Ga2CoZr (space group Cmcm) | PET-OMat-S (machine-learned potential) | average volume per atom: 16 Å3/atom
SnCdK2Br6 (space group R3) | HLE16 | mean high-frequency relative permittivity: 3.245 | isotropically averaged refractive index n(λ → ∞): 1.801